DFT results

Task: estimate the DFT-LDA result for a monoclinic Ba5Ga2Bi5(110) slab in C2/m (4.5 Å film).
Answer: E_vac − EF 2.50 eV

Q: What does HSEsol give for a tetragonal In2GeSTe2(110) slab in I4mm (11.8 Å film) (remark: doubtful: this k-mesh is coarse for a metal)?
A: The E_vac − EF is 4.35 eV.

Task: estimate the HISS result for the (100) surface of HfNiSi3 in Cmmm (7.7 Å film).
Answer: E_vac − EF 4.60 eV

Q: What does HSE give for a monoclinic Ba2Al(110) slab in C2/m (8.8 Å film) (remark: doubtful: a label or description may not fit the structure that was computed)?
A: The E_vac − EF is 2.26 eV.

Task: estimate the HSE result for a tetragonal Au2In(101) slab in I4/mcm (13.6 Å film).
Answer: E_vac − EF 4.57 eV

Task: estimate the BEEF-vdW result for the (001) surface of Ir2NiO6 in P42/mnm (9.2 Å film) (remark: doubtful).
Answer: E_vac − EF 5.45 eV

Task: estimate the MS1 result for a hexagonal VAu3(0001) slab in P63/mmc (9.2 Å film) (remark: not the ground state).
Answer: E_vac − EF 4.72 eV

Task: estimate the r²SCAN result for the (10-10) surface of Hf2AlB6 in P6/mmm (18.5 Å film).
Answer: E_vac − EF 4.33 eV